Simulation summary

## fluorinated (-111)-oriented slab of monoclinic ZrO2 with 18.0 × 10¹⁴ fluorine atoms per cm², reaction Zr(CH3)* + F* + CH4(g) → Zr(CH3)2* + HF(g) at a top Zr atom (originally bonded to 6 F; already out on the surface, 6.4 Å from its lattice site), in a rebuilt form of the surface, 1.33 nm² cell
HSE06-D3(BJ)//r2SCAN+rVV10 results
remark: not checked against measurements; includes a rearrangement of the surface; the surface has many rebuilt forms, and lower ones may exist; the surface is metastable, as it has a lower form
reaction energy of the ligand's uptake: 2.42 eV

## α-AlF3(01-12) at its fivefold site, reaction Al(acnac)2* + F* + Hacnac(g) → Al(acnac)3* + HF(g) (acnac = 4-iminopent-2-en-2-olate) at a top Al atom (originally bonded to 5 F), 1.92 nm² cell
rev-vdW-DF2//r2SCAN+rVV10 results
remark: not checked against measurements; a state may be metastable
reaction energy of the ligand's uptake: 1.24 eV